formula, symmetry, system, method, remark, result, lab value
cubic CaF2, "Fm-3m, no. 225", ε_biax = +1% in the (111) plane, PBE+D3, -, theoretical minimum direct band gap 7.349 eV, "unstrained CaF2 (fluorite, Fm-3m): smallest direct gap = 11.7 eV (single crystal, Γ15-Γ1 interband transition, above exciton peak, reflection spectra)"
rhombohedral ZrVC2, "R-3m, no. 166", -, DFT-PBEsol, -, basal-plane resistivity due to electron-phonon scattering at 300 K 43.12 μΩ cm; phonon-limited resistivity along the c axis at 300 K 27.73 μΩ cm; EPC constant λ 0.656; average distance an electron travels between collisions at 300 K 3.340 nm, -
tetragonal PtS, -, -, DFT-PBEsol, without LO-TO splitting, highest optical phonon frequency at Γ 475 1/cm, -
WC-type MoC, -, -, DFT-PBEsol, -, "average DOS within approximately ±0.2 eV of the Fermi level 0.208 states/eV per atom; mean Fermi velocity ⟨vF⟩ 5.781 10⁵ m/s; Drude ħω_p (rms average over x, y and z) 4.294 eV; ωp (basal plane) 4.454 eV; Drude ħω_p (c-axis component) 3.955 eV; orientationally averaged ρλ figure of merit 16.10 10⁻¹⁶ Ω m²", -